Zr4Ta2CN5 (P3m1) by GGA-PBEsol (remark: doubtful: it includes the strain energy of another functional's geometry) → formation energy from the elements -1.4 eV/atom
h-BN (P63/mmc), -1.6% uniaxial strain along [1-100] by rev-vdW-DF2 → energy relative to the unstrained structure 6.232 meV/atom, σ_uniaxial (tensile > 0) -13.77 GPa
NbLi6AsO8 (P2) by GGA-PBEsol → V/N 9 A^3/atom
ScB3N4 (Amm2), in the AlB3N4 lattice by DFT-LDA → density of states within about 0.4 eV of the Fermi energy 0.138 states/eV per atom
BaPI (Cc), -2.4% biaxial strain in the (100) plane by SevenNet-l3i5 (machine-learned potential) (remark: doubtful: it relaxed to a cell whose proportions differ from the given one's by over 8%) → V/N 37 A^3/atom
Al6WTi (P4/mmm) by PET-OMat-S (machine-learned potential) → V/N 15 A^3/atom
SnGe3Si2N8 (Pm), uniaxial [100] strain of -1.5% by GGA-PBEsol → electron effective mass 0.32 m_e
Sn2ScKO6 (P4/mmm), at p = 4 GPa by GGA-PBEsol → calculated smallest valence-to-conduction band gap at the same k-point 2.570 eV
BiLiBr4, nanosheet, in-plane strain: -0.5%, biaxial by DFT-LDA → electron effective mass 0.37 m_e
Ga3In2AsN4 (P1), uniaxial [001] strain of +2.4% by GGA-PBEsol → energy relative to the unstrained structure 4.568 meV/atom, σ_uniaxial (tensile > 0) 4.159 GPa
SrNbSbS6 (P312), -1.5% uniaxial strain along [0001] by DFT-LDA (remark: doubtful) → density of states within about 0.2 eV of the Fermi energy 0.118 states/eV per atom
Mn2Ca3O7 (Cmcm), ε_biax = -3.6% in the (001) plane, all other strains zero by MACE-MPA-0 (machine-learned potential) → energy relative to the unstrained structure 33.72 meV/atom, half-trace of the in-plane stress tensor (compression negative) -14.32 GPa